Simulation summary

When a shorted thin-film capacitor of wurtzite-structured Ga₀.₆₇Sc₀.₃₃N(0001) with N-terminated ZrN(111) as top and bottom electrodes (single-domain film of 8 cation layers, zigzag-chain ordering of the minority cation, abrupt interfaces, rocksalt ZrN coherently strained to the film) is calculated with RPBE on r2SCAN+rVV10 geometries (remark: the same calculation in r2SCAN+rVV10 missed its lab check; an electrode reconstructed; includes any change in the interface's bonding), the electron barrier change ΔΦn upon polarization switching (away from the electrode minus toward it) is 1.44 eV.
When solid Ti(C3H9SSi)2(C5H5)2 (C3H9SSi has SMILES C[Si](C)(C)[S-]) (molecular solid, space group: P21/c, formula units per primitive cell: 8) is calculated with rev-vdW-DF2 (remark: this method missed its lab check on differences between like compounds; this functional's sublimation energies depend on the pseudopotentials), the vibrationless sublimation energy Δ_subE at 0 K is 140.9 kJ/mol, the sublimation enthalpy at 298 K, estimated as the static lattice energy magnitude minus 2RT is 135.9 kJ/mol, the static sublimation energy without molecular relaxation is 145.8 kJ/mol and the negative of the intramolecular strain energy in the crystal is -4.9 kJ/mol.
We ran DFT-r2SCAN on F migration by the interstitial mechanism in IrSi (Pnma) (at rest F takes a site of Si and pushes that atom out) (remark: not checked against measurements; one hop wasn't confirmed by a DFT saddle, so a barrier may be higher) and found that its Em (3D diffusion, without ZPE) is 1.36 eV and its 3D migration energy barrier Em with zero-point correction is 1.33 eV.
When the band of the C-C stretch of CH bonded to two C and Ru (mixed with the bend of CH bonded to two C and Ru; the 4th highest in wavenumber of 4 such; one mode per cell) at the reacting site after the step C5H5* → C5H4* + H* (earlier: Cp is adsorbed alone) on bare Ru(0001) (1.0 nm² cell) is calculated with DFT-PBEsol (remark: such values missed their lab check in r2SCAN+rVV10; the product may have lower forms), the harm. freq. is 924 cm-1.